When C4H4BrCuO4PS (P21/c) is calculated with r2SCAN+rVV10, the mean Bader basin volume (Br) is 34.9 Å³.

When PdAl2Cl8 (P21/c, monoclinic) is calculated with r2SCAN+rVV10, the gap slope with pressure is -123 meV/GPa, the theoretical gap slope with log volume is 1.27 eV, the theoretical least direct gap slope with log volume is 1.28 eV and the hydrostatic bulk modulus is 10.3 GPa.